Calculated properties

Si: silicon with 1 Ga added and 3 Si removed, structure d5f296 by r2SCAN => E_rel (start = 0) -0.62 eV